Computed values

vdW-DF2 gives a substitutional gold impurity at the iridium site (next to 1 Cr and 11 Ir) in CrIr₈ [I4/mmm] (1 out of 24) a density of states N(E) averaged over approximately EF ± 0.4 eV of 0.875 states/eV per atom.

hybrid DFT (HSE06) predicts that a neutral niobium-on-strontium antisite defect in NbO₆Sr₂Ta [P4/mmm] (40 atoms per supercell) has a density of states N(E) averaged over approximately EF ± 0.4 eV of 0.151 states/eV per atom.